Task: estimate the DFT-r2SCAN result for an O atom (bonded to 1 In, 1 Ga and 1 Zn; 3.04 Å from the defect) at an O vacancy (charge 0; the missing O was bonded to 1 In, 1 Ga and 2 Zn; nearest metals Ga at 1.5 Å, Zn at 1.8 Å, In at 2.3 Å, Zn at 2.6 Å and Ga at 3.4 Å) in amorphous InGaZnO4 (cooled at 270 K/ps) (remark: such values missed their lab check; a learned potential made the glass; the structure isn't a minimum in HSE06; includes a lasting rearrangement of the glass).
Answer: ¹⁷O C_Q 4.49 MHz and asymmetry parameter of the nuclear quadrupole interaction 0.83